Calculated properties

formula  symmetry  case  method  remark  result
hexagonal La₂O₃  -  (Oᵢ–Hᵢ) defect complex, ground-state configuration in each charge state  HSE06  not checked against measurements  (+1/-1) thermodynamic transition level above the valence band edge 1.83 eV; pressure coefficient of ε(+1/-1) − E_V 15 meV/GPa; d(E_C − E_T)/dp, +1/-1 level -9 meV/GPa
β-Si3N4  P63/m  P on Si's site, net spin 0 μB at charge -1 and 1 μB at charge -2  HISS  it has rearranged away from the named sites; one charge is never the lowest (negative U); this method missed its lab check  (-1/-2) thermodynamic transition level above the valence band edge 5.85 eV; (-1/-2) thermodynamic transition level below the conduction band edge 0.77 eV
bixbyite Dy₂O₃  -  point defect Wᵢ  DD-RSH-CAM  a lower state may be missing; spin-orbit coupling matters here, and is left out; less sure for a partly filled d or f shell; a charge may not be stable; the host's gap may be too wide; this method missed its lab check  (+5/+4) thermodynamic transition level above the valence band edge 2.52 eV; (+5/+4) thermodynamic transition level below the conduction band edge 4.22 eV; (+4/+3) thermodynamic transition level above the valence band edge 2.71 eV; (+4/+3) thermodynamic transition level below the conduction band edge 4.03 eV
B-Nb₂O₅  No. 15  point defect Sc_Nb  HSE06  less sure for a partly filled d or f shell; a charge may not be stable; the host's gap is unsure  (0/-1) thermodynamic transition level above the valence band edge 1.17 eV; (0/-1) thermodynamic transition level below the conduction band edge 3.00 eV; (-1/-2) thermodynamic transition level above the valence band edge 1.19 eV; (-1/-2) thermodynamic transition level below the conduction band edge 2.99 eV
paired tungsten and sulfur vacancies on adjacent sites in freestanding monolayer 2H-WS₂  -  -  r²SCAN+rVV10  such values missed their lab check  (+1/0) thermodynamic transition level above the valence band edge -0.21 eV; (+1/0) thermodynamic transition level below the conduction band edge 2.19 eV; absolute (+1/0) transition level (vacuum level = 0) -6.17 eV; (0/-1) thermodynamic transition level above the valence band edge 1.24 eV; (0/-1) thermodynamic transition level below the conduction band edge 0.74 eV; absolute (0/-1) transition level (vacuum level = 0) -4.71 eV
rutile MgF2  P42/mnm  Cl on F's site  HSE06  the host's gap may be too narrow  (+1/0) thermodynamic transition level above the valence band edge 1.45 eV; (+1/0) thermodynamic transition level below the conduction band edge 8.01 eV
selenium vacancy in free-standing single-layer GaSe  -  -  HSE06  such values missed their lab check  (-1/-2) thermodynamic transition level above the valence band edge 2.86 eV; (-1/-2) thermodynamic transition level below the conduction band edge -0.01 eV; absolute (-1/-2) transition level (vacuum level = 0) -3.45 eV
Ge  -  point defect Y_Ge, ground-state configuration in each charge state  HSE06  -  (+1/-1) thermodynamic transition level above the valence band edge 0.06 eV; pressure coefficient of ε(+1/-1) − E_V -10 meV/GPa; d(E_C − E_T)/dp, +1/-1 level 61 meV/GPa
GeAsSe  Pnna  interstitial Ru  HSE06  a lower state may be missing; less sure for a partly filled d or f shell; a charge may not be stable; the guest may have taken a host atom's site; this method missed its lab check  (-1/-2) thermodynamic transition level above the valence band edge 2.02 eV; (-1/-2) thermodynamic transition level below the conduction band edge 0.29 eV; (-2/-3) thermodynamic transition level above the valence band edge 2.28 eV; (-2/-3) thermodynamic transition level below the conduction band edge 0.03 eV
2H-MoS₂  No. 194  point defect Al_Mo  r²SCAN+rVV10 with HSE06 band edges  a charge may not be stable; a lower state may be missing; this method missed its lab check  (-2/-3) thermodynamic transition level above the valence band edge 1.42 eV; (-2/-3) thermodynamic transition level below the conduction band edge 0.06 eV
β-Ga₂O₃  No. 12  (Hᵢ–V_Ga) defect complex, ground-state configuration in each charge state  HSE06  not checked against measurements  (-1/-2) thermodynamic transition level above the valence band edge 2.10 eV; pressure coefficient of ε(-1/-2) − E_V 17 meV/GPa; d(E_C − E_T)/dp, -1/-2 level 29 meV/GPa
single Sn atom adsorbed on a suspended 2H-MoTe₂ monolayer  -  -  HSE06  such values missed their lab check  (+2/+1) thermodynamic transition level above the valence band edge -0.03 eV; (+2/+1) thermodynamic transition level below the conduction band edge 1.60 eV; absolute (+2/+1) transition level (vacuum level = 0) -5.25 eV; (+1/0) thermodynamic transition level above the valence band edge 0.66 eV; (+1/0) thermodynamic transition level below the conduction band edge 0.90 eV; absolute (+1/0) transition level (vacuum level = 0) -4.55 eV
alpha-Al₂O₃  -  point defect Ga_Al  DD-RSH-CAM  the host's gap may be too wide  (0/-2) thermodynamic transition level above the valence band edge 8.92 eV; (0/-2) thermodynamic transition level below the conduction band edge 1.06 eV
zinc-blende SiGe  F-43m  Nb on Si's site, an ordered alloy, net spin 0 μB at charge +1 and 1 μB at charge 0  r²SCAN  one charge would lose its carrier to a band; this method missed its lab check  (+1/0) thermodynamic transition level above the valence band edge -0.06 eV; (+1/0) thermodynamic transition level below the conduction band edge 0.84 eV
4H-SiC  P63mc  interstitial Ni, net spin 1 μB at charge +1 and 0 μB at charge 0  HISS  this method missed its lab check  (+1/0) thermodynamic transition level above the valence band edge 1.07 eV; (+1/0) thermodynamic transition level below the conduction band edge 2.61 eV
O_Se–V_Se complex with both defects in the same Se plane of free-standing monolayer 2H-WSe₂  -  -  r²SCAN+rVV10  such values missed their lab check  (0/-1) thermodynamic transition level above the valence band edge 1.48 eV; (0/-1) thermodynamic transition level below the conduction band edge 0.22 eV; absolute (0/-1) transition level (vacuum level = 0) -3.86 eV
AlN  -  point defect Si_N, overall spin moment 1 μB when the defect charge is +4, 2 μB when it is +3  DD-r²SCAN  it has rearranged away from the named sites; one charge is never the lowest (negative U); an unsure charge correction  (+4/+3) thermodynamic transition level above the valence band edge 1.52 eV; (+4/+3) thermodynamic transition level below the conduction band edge 5.13 eV
an extra Ir atom in fluorosilicate glass (SiOF) with 7% F  -  mean over cells' lowest sites  PBEsol on r²SCAN geometries  not checked against measurements; the glass is a bond-switching model; this method may prefer other sites  (+2/+1) thermodynamic transition level above the valence band edge 1.03 eV; (+1/0) thermodynamic transition level above the valence band edge 2.00 eV
CuAu-ordered GaAlAs2  P-4m2  W on Al's site, an ordered alloy  DD-RSH-CAM  spin-orbit coupling matters here, and is left out; less sure for a partly filled d or f shell  (+1/0) thermodynamic transition level above the valence band edge 1.18 eV; (+1/0) thermodynamic transition level below the conduction band edge 0.85 eV; (0/-1) thermodynamic transition level above the valence band edge 1.72 eV; (0/-1) thermodynamic transition level below the conduction band edge 0.31 eV
HfSiO4  I41/amd  vacancy of Si, net spin 1 μB at charge -1 and 2 μB at charge -2, in a metastable form at charge -1  DD-r²SCAN  may be a broken-symmetry spin state; one charge is never the lowest (negative U); the spin is unsure  (-1/-2) thermodynamic transition level above the valence band edge 3.14 eV; (-1/-2) thermodynamic transition level below the conduction band edge 5.44 eV
AsGa  -  point defect Cl_As, ground-state configuration in each charge state  DD-r²SCAN  -  (+2/0) thermodynamic transition level above the valence band edge 1.08 eV; pressure coefficient of ε(+2/0) − E_V -31 meV/GPa; d(E_C − E_T)/dp, +2/0 level 145 meV/GPa
substitutional Sb on the N site (Sb_N) in freestanding monolayer h-BN  -  -  r²SCAN+rVV10 with spin–orbit coupling  such values missed their lab check  (+1/0) thermodynamic transition level above the valence band edge -0.37 eV; absolute (+1/0) transition level (vacuum level = 0) -6.41 eV; (0/-1) thermodynamic transition level above the valence band edge 4.87 eV; absolute (0/-1) transition level (vacuum level = 0) -1.17 eV
diamond (C)  -  point defect Pdᵢ  HSE06  a lower state may be missing; not converged with the cell's size; less sure for a partly filled d or f shell; the host's gap may be too narrow; this method missed its lab check  (-1/-2) thermodynamic transition level above the valence band edge 4.82 eV; (-1/-2) thermodynamic transition level below the conduction band edge 0.48 eV
monoclinic HfO2  P21/c  interstitial Ag, net spin 1 μB at charge 0 and 0 μB at charge -1  HSE06  one charge is never the lowest (negative U)  (0/-1) thermodynamic transition level above the valence band edge 4.61 eV; (0/-1) thermodynamic transition level below the conduction band edge 1.11 eV